## single gas-phase pair of neutral Cl and Re atoms, lowest electronic state found, relative to the separate atoms
scalar-relativistic LDA results
remark: not checked against measurements
interaction energy (0.7 Å apart): 560.0 eV
interaction energy (0.8 Å apart): 338.6 eV
interaction energy (0.9 Å apart): 206.4 eV